Calculated properties

With HSE06, we obtain for orthorhombic cesium gold manganese telluride CsAuMnTe2 [Cmme] (remark: not the ground state) a magnetic moment per atom of 1.0 μB per atom.
Calculations on trigonal Rb2La2SSe3 [P3m1] with SevenNet-0+D3(BJ) (machine-learned potential) yield an atomic volume of 32 Å^3/atom.
Calculations on orthorhombic calcium iridium copper nitride Ca2IrCuN2 [Pmmm] with PBEsol (remark: without LO-TO splitting) yield a highest optical phonon frequency at Γ of 949 cm⁻¹.
Calculations on orthorhombic Cu2GeS3 (copper germanium sulphide) [Imm2] (-2.25% [010] uniaxial strain) with HSEsol (remark: without LO-TO splitting) yield a highest optical phonon frequency at Γ of 442 cm⁻¹.